At the r2SCAN meta-GGA level, Ga4IrRh2Ru (space group R-3m, No. 166) shows a Bader volume averaged over Ru sites of 16.3 Å^3, a Bader volume averaged over Rh sites of 15.9 Å^3, a Bader volume averaged over Ir sites of 18.5 Å^3 and a Bader volume averaged over Ga sites of 10.4 Å^3.

At the HSE06 hybrid DFT level, CsRb2PaS4 (space group C2/m) shows a theoretical direct band gap of 2.93 eV, a theoretical band gap in the presence of spin-orbit coupling of 2.66 eV and a theoretical Eg^dir (with SOC) of 2.72 eV.

At the r2SCAN+rVV10 level, PdMn2Te6 (space group P-31m, No. 162) shows a Mn–Te nearest-neighbor distance of 2.72 Å and a Pd–Te nearest-neighbor distance of 2.72 Å.

According to r2SCAN+U, AcNbVO6 (space group C2) has an unsigned on-site spin magnetic moment (V, w/ SOC) of 0.79 μB and a total spin moment (SOC included) of 1.00 μB per formula unit.

According to r2SCAN meta-GGA, AgSe2 (space group Pnnm) has a N(EF) of 0.44 per eV per atom.

According to r2SCAN+rVV10, Ti4ScTe8 (space group R-3m, No. 166) has a N_3d(EF) of Sc in states/(eV·Sc atom) of 0.19, a N_3d(EF) of Ti in states/(eV·Ti atom) of 1.10, a N_5s(EF) of Te in states/(eV·Te atom) of 0.005 and a N_5p(EF) of Te in states/(eV·Te atom) of 0.088.

According to r2SCAN meta-GGA, Ag3SeF (space group P21/c) has an average electron effective mass of 0.27 m_0.

According to r2SCAN meta-GGA, AgCa2AtO6 (space group R3, No. 146) has a N(EF) of 0.060 per eV per atom.

According to r2SCAN meta-GGA, LuAgRb2F6 (space group I4/m, No. 87) has a K/μ of 6.35, a P-wave velocity VP of 3.24 km/s, a transverse sound velocity of 1.17 km/s, an average sound speed v_avg of 1.33 km/s, a θ_Debye of 150 K and a minimum phonon thermal conductivity of 0.45 W m⁻¹ K⁻¹.

According to r2SCAN meta-GGA, Pt3Zr7 (space group P63mc, No. 186) has a bulk modulus B0 of 114 GPa.

At the r2SCAN meta-GGA level, BaCa2In6O12 (space group P-6) shows a me* (DOS) of 0.28 m_0, a NC (300 K) of 3.7e+18 per cm³, an energy offset of the second conduction band from the first of 1.10 eV, an effective mass (holes) of 5.0 m_0, a hole DOS mass mdh of 11 m_0 and an effective density of states at the valence band edge at room temperature of 9.4e+20 per cm³.

According to r2SCAN meta-GGA, RbPdRhF6 (space group Imma) has a ΔE to next VB (same spin) of 0.04 eV.

According to r2SCAN+U, FePm2LiO6 (space group R-3, No. 148) (remark: 4f levels left out) has a theoretical bandgap energy of 1.75 eV.

According to r2SCAN meta-GGA, Ca2YPt3 (space group Cmmm) has a ρλ product along the least favorable axis of 15.3 ×10⁻¹⁶ Ω m².

At the r2SCAN meta-GGA level, AuPtSb4 (space group P21/c, No. 14) shows an elastic shear modulus of 44.9 GPa, a modulus of elasticity of 116 GPa, a Poisson ratio (ν) of 0.30, a mass density of 10.1 g/cm³, a bulk modulus (K) of 95.7 GPa and a universal anisotropic index of 0.38.

According to r2SCAN meta-GGA, Ga2Pt3Pd2 (space group C2/m, No. 12) has a mean imaginary part of the interband dielectric function from 800 to 2500 nm of 36.

At the r2SCAN meta-GGA level, Zr2TaAl2 (space group P4/mbm) shows an abs(CQ) for Ta of 1399 MHz, a maximum tantalum nuclear quadrupole resonance (NQR) frequency of 300 MHz, an electric field gradient (EFG) Vzz at aluminum nuclei of 1.09 ×10²¹ V/m², an Al quadrupolar asymmetry parameter ηQ of 0.67, an abs(CQ) for Al of 3.86 MHz and a maximum aluminum nuclear quadrupole resonance (NQR) frequency of 1.08 MHz.

At the r2SCAN+rVV10 level, TiI2O6F2 (space group P21, No. 4) shows an average volume per atom of 13.9 A^3/atom.

According to r2SCAN+rVV10, C8H12O4S (space group P21, No. 4) has an energy spacing of the two uppermost valence bands of 0.00 eV.

At the r2SCAN+rVV10 level, Nb2CuS4 (space group P3m1, No. 156) shows a volume-specific absorption cross-section σ_abs/V of a small sphere in H₂O (400–700 nm) of 6.4 μm²/μm³ and a volume-specific absorption cross-section σ_abs/V of a small sphere in H₂O (700–1350 nm) of 2.3 μm²/μm³.

According to r2SCAN meta-GGA, ordered SrMg0.5Zn1.5 (space group Fmmm, No. 69) has an unscreened intraband plasma energy of 4.69 eV, a minimum unscreened ħω_p over polarizations of 4.31 eV, an energy of the lowest plasmon mode of 10.03 eV, a −ε′/ε″ (633 nm) of 1.6, a solar absorptance of an opaque sample of 27 % and a VLT (10 nm film) of 53 %.

At the r2SCAN+rVV10 level, La2IrCl (space group R-3m) shows a ρλ product along the least favorable axis of 181 ×10⁻¹⁶ Ω m².

At the r2SCAN + spin-orbit coupling level, CsLuF4 (space group Cmcm) shows a spin splitting of the valence band of 0.00 meV, a valence-band spin-splitting constant of 0.00 eV Å, a spin-orbit-induced spin splitting in the conduction band of 0.00 meV and a CB spin-splitting coefficient α of 0.00 eV Å.

At the r2SCAN meta-GGA level, Ni9WSc2 (space group P4/mmm, No. 123) shows a formation energy of -0.27 eV/atom.

At the r2SCAN meta-GGA level, CaPdO3 (space group R-3) shows a Pd–O nearest-neighbor distance of 2.01 Å and a Ca–O nearest-neighbor distance of 2.22 Å.

At the r2SCAN shifted to the HSE06 gap level, HfDy3Na3S8 (space group R-3m, No. 166) shows a n∞ of 2.27, a clamped-ion dielectric permittivity ε(∞) of 5.15, a refractive index at a wavelength of 589 nm of 2.40, a double refraction at long wavelengths of 0.167, a birefringence at 589 nm of 0.214 and an Abbe number of 13.

At the r2SCAN+U level, V2CdO4 (space group I41/a, No. 88) shows an average electron effective mass of 31.00 m_0.

According to r2SCAN meta-GGA, Lu2SrS4 (space group Pnma, No. 62) has an average volume per atom of 23.4 A^3/atom.

At the r2SCAN+rVV10 level, SnHg2Se4 (space group I-4, No. 82) shows a me* (DOS) of 0.080 m_0, a NC (300 K) of 5.7e+17 per cm³, an energy offset of the second conduction band from the first of 1.83 eV, an effective mass (holes) of 0.61 m_0, a hole DOS mass mdh of 1.3 m_0 and an effective density of states at the valence band edge at room temperature of 3.9e+19 per cm³.

At the r2SCAN meta-GGA level, Au2PdCr (space group P4/mmm, No. 123) shows a DOS(EF) (with SOC) of 0.42 per eV per atom.

At the r2SCAN+U level, ZrFe2Ba3O8 (space group P-3m1, No. 164) shows a ⟨μ_spin(Fe)⟩ including induced moments of 5 μB.

According to r2SCAN+rVV10, C8H8Cl2N4Zn (space group Ccce, No. 68) has a formation energy of -0.17 eV/atom.